DFT results

Within DFT (PBEsol), the (001) surface of Hf2NbN3 in Cmcm (4.5 Å film) is found to have a ⟨dNN⟩ of 2.164 Å, a slab thickness d between the centres of the outermost atoms of 2.509 Å and a shortest interatomic distance of 2.125 Å.
A neutral selenium vacancy (V(Se)) in a sheet of ordered GaSe0.5S0.5 (periodic cell with 36 atoms) was studied in HSE06 hybrid DFT (remark: doubtful: the k-mesh, or the interpolation on it, may be too coarse), where its conduction band minimum below the vacuum level equals 4.71 eV.
A two-dimensional structure of Y2GeI2 in R-3m (3-layer stack) was studied in PBE+D3(BJ), where its conduction band minimum below the vacuum level equals 4.38 eV.
ordered GeS0.5Se0.5 in P2_1/m was studied in r2SCAN meta-GGA (remark: doubtful), where its hole effective mass mh* harmonically averaged over directions equals 0.458 m_0.
Within r2SCAN meta-GGA, a film, in (001) orientation, of PtCo (slab thickness ca. 9 Å, Miller indices {311} in the underlying cubic lattice, Ir substitution at the outermost Pt positions) is found to have a net spin moment of 1.41 μB/atom.
Within PET-OMat-S (machine-learned potential), a neutral zinc interstitial (Zn(i)) in ordered Mg0.5CdZn0.5SO in Amm2 (32-atom simulation cell, with respect to the elemental phases) is found to have an E_f of 1.82 eV.
A (10-10) slab of In6P3SbAs2 in P31m (thickness t = 6.4 Å) was studied in DFT (PBEsol), where its ⟨dNN⟩ equals 2.564 Å, its slab thickness d between the centres of the outermost atoms equals 4.846 Å and its shortest interatomic distance equals 2.497 Å.
Within DFT (PBEsol), a (100) slab of ordered Zr0.2Ti0.8N in C2/m (thickness t = 4.4 Å) is found to have an electron work function of 4.11 eV.
Within SevenNet-l3i5+D3(BJ) (machine-learned potential), a neutral magnesium vacancy (V(Mg)) (site 1 of 3) in ordered Mg0.5Zn0.5O in Cm (24-atom simulation cell, with respect to the elemental phases) is found to have an E_f of 8.35 eV.
A (001) slab of FeB-type TiSi (thickness t = 10.0 Å) was studied in DFT (PBEsol), where its electron work function equals 4.20 eV.
Within r2SCAN+D3(BJ), ordered W0.25Mo0.75S1.25Se0.75 in Pm is found to have an a-axis lattice constant of 5.568 Å, a length of lattice vector b of 3.218 Å and a lattice constant c of 12.68 Å.
Within DFT-LDA, a (11-20) slab of NiAs-type CrSb in P6_3/mmc (thickness t = 5.9 Å) is found to have an electron work function of 4.50 eV.
A film, in (001) orientation, of Ir (around 10 angstroms thick, outermost iridium swapped out for cobalt) was studied in DFT (PBEsol), where its net spin moment equals 0.82 μB/atom.
Within PBE+D4, a (110) slab of zinc blende CdSe in F-43m (thickness t = 12.9 Å) is found to have an E_vac − E_VBM of 5.66 eV. In the lab, CdSe (wurtzite, P63mc) shows an ionisation energy of 6.62 eV ((110) face, photothreshold).
A two-dimensional structure of ordered Mo0.5W0.5Te2 in C2/m (1 monolayer) was studied in rVV10, where its cleavage energy equals 0.46 J m⁻².
Gallium at the silicon position (Ga(Si)) (site 4 of 5) in ordered Si0.5Ge0.5 in Cm (1 of 15 replaced) was studied in DFT (PBEsol) (remark: doubtful), where its calculated largest Eg near the Fermi energy equals 0.378 eV. Measurements on Si0.5Ge0.5 (alloy, amorphous) find an optical gap of 1.45 eV (film, hydrogenated a-Si,Ge:H, about 50 at.% Ge, glow discharge, Tauc plot).
A film, in (001) orientation, of NiSi (around 14 Å in thickness) was studied in DFT (PBEsol), where its electronic density of states near the Fermi level (within about 0.2 eV) equals 0.400 states/eV per atom.
A two-dimensional structure of BiSbTe3 was studied in DFT (PBEsol), where its E_vac − E_VBM equals 5.10 eV.
The (11-20) surface of wurtzite CuCl in P63mc (5.6 Å film) was studied in RPBE, where its conduction band minimum below the vacuum level equals 3.24 eV.
Iodine at the tellurium position (I(Te)) (site 2 of 6) in InSb3Te6 in R3m (1 of 24 replaced) was studied in r2SCAN meta-GGA (remark: doubtful: it includes the strain energy of another functional's geometry), where its substitution energy E_sub equals -0.04 eV.
Within mBJ, chlorine at the oxygen position (Cl(O)) in double perovskite NbScBa2O6 in Fm-3m (dopant: Cl, 16.7%) is found to have a calculated largest Eg near the Fermi energy of 3.137 eV and a calculated HOMO-LUMO energy gap ΔEHL of 0.000 eV.
Within DFT-LDA, Si substituting for Ga (site 1 of 2) in InGa2Al2As5 in R3m (25% Si) is found to have an a-axis lattice constant of 4.066 Å, a lattice constant c of 48.88 Å, a doped-site bond distance d_avg, averaged over the 4 nearest neighbours of 2.408 Å and a volume change per atom of 0.094 %.
Within PBE+D3(BJ), a sheet of TiSn2Se6 in C2/m (1 layer) is found to have an electron work function of 5.62 eV.
Neutral antisite selenium on the lead sublattice (Se(Pb)) in CdPbSSe in R3m (28-atom simulation cell, with respect to the elemental phases) was studied in r2SCAN+rVV10, where its E_f equals 2.02 eV.